With r²SCAN, we obtain for the Y-Al compound Y2Al (Pnma) a net moment of 0.00 μB/atom. Calculations on Ca(SCN)2 (P21/c) with r2SCAN+rVV10 yield a net moment of 0.00 μB/atom.